Compound & Symmetry & Theory & Remark & top zone-centre optical mode [cm⁻¹] \\
\hline
SrMgAgZn & R3m & PBEsol & without LO-TO splitting & 272 \\
Ta3W4Mo2 & P-3m1 & MACE-MPA-0 (machine-learned potential) & without LO-TO splitting & 213 \\
Mg4Sc5Al & P4/mmm & PBEsol & without LO-TO splitting & 273 \\
In2Ga2N3As & P3m1 & SevenNet-0 (machine-learned potential) & without LO-TO splitting & 549 \\
BaAuGa & P213 & PBEsol & without LO-TO splitting & 207 \\
Mg3MnO4 & I4/mmm & rigid-ion Morse (force field) & not the ground state; without LO-TO splitting & 630 \\
Sc4HfCu5 & P4/mmm & PET-OMAD-S (machine-learned potential) & without LO-TO splitting & 230 \\
MgIrZn2 & I4/mmm & PBEsol & without LO-TO splitting & 302 \\